Computed values

According to r2SCAN+U, a (100) slab of MnGe₂O₆ (space group P4₂/mnm, No. 136) has a γ_surf of 1.28 J m⁻².

According to r2SCAN meta-GGA, a (100) slab of Mg₂RhCuSb₂ (space group P4̄m2, No. 115) has a γ_surf of 1.02 J m⁻².

At the DFT (PBEsol) level, Pd6Se (space group P4/mmm) shows a net spin moment of 0.00 μB per atom.

At the r2SCAN meta-GGA level, InGa₃N₄ (space group P4̄3m, No. 215) shows a cell volume per atom of 12.3 Å3/atom.

At the r2SCAN meta-GGA level, PaCu₂Si₂ (space group I4/mmm, No. 139) shows a cell volume per atom of 15.6 Å3/atom.

According to r2SCAN meta-GGA, ZrRhGe₂ (space group Pbam, No. 55) has a bulk modulus K of 162 GPa.

At the r2SCAN meta-GGA level, SrAu₂SiS₄ (space group I222, No. 23) shows an E_form of -0.93 eV atom⁻¹.

At the r2SCAN meta-GGA level, BaCaBe₄N₄ (space group P4/nbm, No. 125) shows a bulk modulus K of 112 GPa.

At the r2SCAN meta-GGA level, K₂NbMo₇S₁₆ (space group P1, No. 1) shows a density of 3.69 g/cm^3 and a cohesive energy per atom of 4.66 eV atom⁻¹.

According to RPBE, a (110) slab of Zn₂FeRu(P₂O₇)₂ (space group P1̄, No. 2) (remark: relaxed again to a c axis 7% longer than its try's) has a RPBE adsorption energy of CO of -2.24 eV.

At the HISS level, Rb₂GeO₃ (space group Cmc2₁, No. 36) shows a HISS-predicted energy gap of 5.53 eV and a calculated HISS minimum direct gap minus fundamental gap of 0.11 eV.

At the r2SCAN meta-GGA level, MnFe₂Ni (space group P4/mmm, No. 123) shows a net spin moment of 2.52 μB per atom.